First-principles data

HSE06 gives Sc5RuPd4 (space group P4/mmm) a calculated band gap of 0.00 eV. PBEsol predicts that the Te_Se defect (next to 1 Nb and 2 Se) in a sheet of NbSe5 (on 1 of 30 sublattice sites) (remark: doubtful) has a work function of 4.33 eV. vdW-DF3-opt1 gives the (10-10) surface of PdNiSn2 (space group P-3m1) (13.9 Å film) a density of states within about 0.2 eV of the Fermi level of 0.534 states/eV per atom. mTASK predicts that a (10-10) slab of D019 trinickel aluminide (film thickness 8.7 Å) has a net moment of 0.33 μB per atom. PET-OMAD-S (machine-learned potential) predicts that Ca2Mg5Y (space group I4/mmm, #139) has an elastic constant C44 of 29.92 GPa, a Poisson's ratio (Hill average) of 0.278, a longitudinal speed of sound in a polycrystal of 4.842 km/s, a transverse speed of sound in a polycrystal of 2.687 km/s and an elastic Debye temperature of 297.4 K. r2SCAN gives the Va_Pt× defect (4-fold site) in Y2Pt3PdGe4 (space group P-4m2, #115) (cell size N_atoms = 30) a density of states within about 0.4 eV of the Fermi level of 0.461 states/eV per atom. HSE06 predicts that the Ag_Cu defect (site 1 of 3) in Zr2NiCu3Si4 (space group P-4m2, #115) (on 1 of 12 sublattice sites) has a substitution energy of 1.39 eV. r2SCAN predicts that a (100) slab of ordered YAs0.2Sb0.8 (space group I4/mmm, #139) (film thickness 6.4 Å) has a density of states within about 0.2 eV of the Fermi level of 0.377 states/eV per atom. HSE06+D3(BJ) predicts that a sheet of AgGeSeS2 (space group C2/m) (2 layers) has a density of states within about 0.2 eV of the Fermi level of 0.521 states/eV per atom. N12 predicts that the Fe_Cr defect in CrMnPd6 (space group P4/mmm, #123) (on 1 of 4 sublattice sites) (remark: doubtful: it includes the strain energy of another functional's geometry) has a substitution energy of -0.21 eV. r2SCAN gives the Sb_Sn defect in HgSnAs2 (space group I-42d, #122) (on 1 of 8 sublattice sites) a substitution energy of 0.99 eV. HSE06 gives the Be_Si defect in Co2AlSi2 (space group P-3m1, #164) (doped with 25% beryllium) a density of states within about 0.4 eV of the Fermi level of 0.427 states/eV per atom.